r2SCAN meta-GGA predicts that an Al atom occupying a Zn lattice site neighboring a Zn vacancy defect in sphalerite (ZnS) has a relative energy of the most stable configuration found at 5.39 Å separation (q = -1, closest pair set to zero) of 0.29 eV.

r2SCAN meta-GGA gives a C atom occupying a N lattice site neighboring a Ge atom occupying a Si lattice site in beta-Si3N4 a relative energy of the most stable configuration found at 3.11 Å separation (q = -1, closest pair set to zero) of 0.12 eV, a relative energy of the most stable configuration found at 3.3 Å separation (q = -1, closest pair set to zero) of 0.17 eV, a relative energy of the most stable configuration found at 3.38 Å separation (q = -1, closest pair set to zero) of 0.20 eV and a relative energy of the most stable configuration found at 3.58 Å separation (q = -1, closest pair set to zero) of 0.22 eV.

r2SCAN meta-GGA gives a Sb atom occupying a Sn lattice site neighboring a Ta atom occupying a Sn lattice site in rutile SnO2 a relative energy of the most stable configuration found at 4.76 Å separation (q = +2, closest pair set to zero) of -0.08 eV.

r2SCAN meta-GGA predicts that a N atom occupying an O lattice site neighboring a Si atom occupying a Ge lattice site in rutile GeO2 in P42/mnm has a relative energy of the most stable configuration found at 3.35 Å separation (q = -1, closest pair set to zero) of -0.10 eV, a relative energy of the most stable configuration found at 3.45 Å separation (q = -1, closest pair set to zero) of -0.18 eV, a relative energy of the most stable configuration found at 3.93 Å separation (q = -1, closest pair set to zero) of -0.14 eV, a relative energy of the most stable configuration found at 4.33 Å separation (q = -1, closest pair set to zero) of -0.17 eV and a relative energy of the most stable configuration found at 4.41 Å separation (q = -1, closest pair set to zero) of -0.17 eV.